DFT results

Task: estimate the LDA result for a (001) film of intermetallic Rh₃Ni₄ (t_film ≈ 12 Å, surface ∥ parent {100}_cubic, outermost Rh → Ir).
Answer: magnetization M 0.2 Bohr magnetons per atom

Q: What does PBEsol give for a (0 1 0)-oriented orthorhombic intermetallic CrRu₂ surface (Pnma) (slab thickness = 6.0 Å)?
A: The magnetization M is 0.2 Bohr magnetons per atom.

Q: What does HISS give for a (1 0 1)-oriented tetragonal barium manganese germanide BaMn₂Ge₂ surface (I4/mmm) (slab thickness = 3.8 Å)?
A: The magnetization M is 1.6 Bohr magnetons per atom.

Task: estimate the OFR2 result for MnRuNiGa (F-43m).
Answer: magnetization M 1.0 Bohr magnetons per atom